When the F-C pair (F(O)–C(Si)) in quartz (SiO2) (space group P3_221, #154) (in its lowest form at each charge) is calculated with DD-r2SCAN (remark: the supercell may bias an open shell's anisotropy; not checked against measurements), the P_min (q = 0), lowest principal value of the elastic dipole tensor P_ij (P > 0 for expansion) is -5.3 eV, the intermediate eigenvalue of the elastic dipole tensor in charge state 0 (positive for lattice expansion) is -4.2 eV and the maximum eigenvalue of the elastic dipole tensor P_ij for q = 0 (positive = expansive) is 7.1 eV.